DFT results

compound & space group & theory & energy gain from the polar distortion [meV per atom] & barrier height ΔE for switching the polarization from +P to −P [meV per atom] \\
\hline
Mg3ZnO4 & Cm & r2SCAN+rVV10, an upper bound & -81.8 & 164.0 \\